DFT results

barium zirconium tungsten oxide (Ba2ZrWO6) [#139] / r2SCAN+U / electron density of states mass 1.4 m_e / effective density of conduction states at 300 K 4.2e+19 per cm³ / distance to the next conduction band of its spin 0.62 eV / hole mass 3.8 m_e / hole density of states mass 6.6 m_e / effective density of valence states at 300 K 4.3e+20 per cm³